* clean Cu(111) surface, reaction [C4H9S]* + SiH3(NiPr2) → NiPr2* + [C4H9S]SiH3 (SiH3(NiPr2) = (diisopropylamino)silane) at a full inhibitor layer of butanethiol (bound by BuSH → C4H9S* + ½ H2; 6.1 per nm²), less one molecule per cell,, cell footprint 1.48 nm², gas pressure set to 10 Pa: transition-state theory on r2SCAN+rVV10 (remark: not checked against measurements; a surface atom is drawn up, over an unknown barrier; from a constrained structure, not a true saddle; the final products' energy is unknown; with estimated vibrations) base-10 logarithm of the per-site net rate in s⁻¹ at 150 °C, assuming no competing reactions -36.4, base-10 logarithm of the per-site net rate in s⁻¹ at 250 °C, assuming no competing reactions -29.7, base-10 logarithm of the per-site net rate in s⁻¹ at 350 °C, assuming no competing reactions -25.1
* model native oxide of Cu: Cu2O(100), bridging OH coverage 5.6 per nm², reaction HfCl4 → HfCl3* + Cl* at a full inhibitor layer of bis(dimethylamino)dimethylsilane (bound by SiMe2(NMe2)2 + H* → SiC4H12N* + C2H7N; 1.4 per nm²), cell footprint 1.43 nm², gas pressure set to 10 Pa: transition-state theory on rev-vdW-DF2//r2SCAN+rVV10 (remark: not checked against measurements; in the adsorbed product the ligand only bridges to the surface; no saddle was found; the product can fall back, so it assumes a further step that takes 1 s; the products lie above the transition state; with estimated vibrations) base-10 logarithm of the per-site net rate in s⁻¹ at 150 °C, assuming no competing reactions -2.1, base-10 logarithm of the per-site net rate in s⁻¹ at 250 °C, assuming no competing reactions -3.2, base-10 logarithm of the per-site net rate in s⁻¹ at 350 °C, assuming no competing reactions -4.6
* amorphous Al2O3 with 7.2 OH/nm², reaction OH* + aniline → NHPh* + H2O, cell footprint 1.11 nm², gas pressure set to 10 Pa: transition-state theory on optB88-vdW//r2SCAN+rVV10 (remark: r2SCAN+rVV10 missed its lab check on sticking probabilities; one patch of a glass that a learned potential made; the slab has a lower form) base-10 logarithm of the per-site net rate in s⁻¹ at 150 °C, assuming no competing reactions -5.0, base-10 logarithm of the per-site net rate in s⁻¹ at 250 °C, assuming no competing reactions -2.1, base-10 logarithm of the per-site net rate in s⁻¹ at 350 °C, assuming no competing reactions -1.8, base-10 logarithm of the per-site net rate in s⁻¹ at 450 °C, assuming no competing reactions -1.7
* TiN(100) (clean surface), reaction [C6H6N]* + MoCp2H2 → H* + [C6H6N]MoH(C5H5)2 (MoCp2H2 = bis(cyclopentadienyl)dihydridomolybdenum) at a full inhibitor layer of aniline (bound by aniline → C6H6N* + ½ H2; 4.5 per nm²), cell footprint 1.78 nm², gas pressure set to 10 Pa: transition-state theory on r2SCAN+rVV10 (remark: not checked against measurements; from a constrained structure, not a true saddle; its electronic state is in doubt; the final products' energy is unknown; with estimated vibrations) base-10 logarithm of the per-site net rate in s⁻¹ at 150 °C, assuming no competing reactions -54.4, base-10 logarithm of the per-site net rate in s⁻¹ at 250 °C, assuming no competing reactions -44.2, base-10 logarithm of the per-site net rate in s⁻¹ at 350 °C, assuming no competing reactions -37.2
* amorphous HfO2 with 6.7 OH per nm², reaction Hf(NMe2)4 → HfC8H24N4(H)* (in which the surface's O-H bond parts, with what it took from the surface in brackets; Hf(NMe2)4 = tetrakis(dimethylamido)hafnium) at a full inhibitor layer of trimethoxy(propyl)silane (bound by Si(nPr)(OMe)3 + H* → SiC5H13O2* + CH4O; 2.5 per nm²), 1.19 nm² cell, gas at 10 Pa: transition-state theory on rev-vdW-DF2//r2SCAN+rVV10 (remark: not checked against measurements; an unconfirmed saddle; one patch of a glass that a learned potential made; the product can fall back, so it assumes a further step that takes 1 s; with estimated vibrations) base-10 logarithm of the per-site net rate in s⁻¹ at 150 °C, assuming no competing reactions -25.3, base-10 logarithm of the per-site net rate in s⁻¹ at 250 °C, assuming no competing reactions -24.4, base-10 logarithm of the per-site net rate in s⁻¹ at 350 °C, assuming no competing reactions -23.8
* clean W(110) surface, reaction MoF6 → MoF5* + F* at a full inhibitor layer of 3-hexyne (bound by hexyne → C6H9* + ½ H2; 3.4 per nm²), cell footprint 1.48 nm², gas pressure set to 10 Pa: transition-state theory on optB88-vdW//r2SCAN+rVV10 (remark: not checked against measurements; a product has no bond to the surface, and might desorb; each molecule is taken to wait as the bound ion; from a constrained structure, not a true saddle; its electronic state is in doubt; the adsorbed precursor is ionized, so this holds only at about one per cell; the product can fall back, so it assumes a further step that takes 1 s; with estimated vibrations) base-10 logarithm of the per-site net rate in s⁻¹ at 250 °C, assuming no competing reactions -1.3, base-10 logarithm of the per-site net rate in s⁻¹ at 400 °C, assuming no competing reactions -3.6, base-10 logarithm of the per-site net rate in s⁻¹ at 550 °C, assuming no competing reactions -5.2
* clean Mo(110) surface, reaction MoCl5 → MoCl4* + Cl* at a full inhibitor layer of pyridine (bound by pyridine → C5H4N* + ½ H2; 4.6 per nm²), cell footprint 1.54 nm², gas pressure set to 10 Pa: transition-state theory on rev-vdW-DF2//r2SCAN+rVV10 (remark: not checked against measurements; each molecule is taken to wait as the bound ion; other bonds change too; the adsorbed precursor is ionized, so this holds only at about one per cell; the product can fall back, so it assumes a further step that takes 1 s; with estimated vibrations) base-10 logarithm of the per-site net rate in s⁻¹ at 250 °C, assuming no competing reactions -4.4, base-10 logarithm of the per-site net rate in s⁻¹ at 400 °C, assuming no competing reactions -3.7, base-10 logarithm of the per-site net rate in s⁻¹ at 550 °C, assuming no competing reactions -4.6
* amorphous Si3N4 with 4.3×10¹⁴ cm⁻² NH2 and 4.3×10¹⁴ cm⁻² NH, reaction [C5H7O2]* + Ru(PhEt)(Et-chd) → [C5H7O2]Ru(PhEt)* + Et-chd (Ru(PhEt)(Et-chd) = (1-ethyl-1,4-cyclohexadiene)(ethylbenzene)ruthenium) at a full inhibitor layer of acetylacetone (enol) (bound by Hacac + NH2* → C5H7O2* + NH3; 3.4 per nm²), cell footprint 1.16 nm², gas pressure set to 10 Pa: transition-state theory on rev-vdW-DF2//r2SCAN+rVV10 (remark: not checked against measurements; crowded by its periodic images; from a constrained structure, not a true saddle; its edge-sharing tetrahedra may be unusually reactive; one patch of a glass that a learned potential made; the products lie above the transition state; the slab has a lower form; with estimated vibrations) base-10 logarithm of the per-site net rate in s⁻¹ at 150 °C, assuming no competing reactions -25.8, base-10 logarithm of the per-site net rate in s⁻¹ at 250 °C, assuming no competing reactions -20.8, base-10 logarithm of the per-site net rate in s⁻¹ at 350 °C, assuming no competing reactions -17.5